At the HSE level, Ca4SrBaP4 (space group C2/m, No. 12) shows a calculated lowest direct bandgap of 2.423 eV.
At the HSE level, Bi2S3 (space group P31c, No. 159) (-1.6% equibiaxial strain in (0001)) shows a calculated lowest direct bandgap of 1.680 eV, an energy relative to the unstrained structure of 2.490 meV atom⁻¹ and a mean in-plane stress σ∥ (positive = tensile) of -0.902 GPa. When Bi2S3 (Pnma) is measured, the smallest direct gap is 1.7 eV (electrodeposited film).